First-principles data

HSE06 predicts that CaCu$_{2}$O$_{4}$ [I4$_{1}$/a] has a calculated least direct gap of 2.30 eV.

HSE06 gives SrHf$_{4}$N$_{6}$ [Cmcm] a calculated least direct gap of 1.39 eV and a calculated band gap with spin-orbit coupling of 1.39 eV.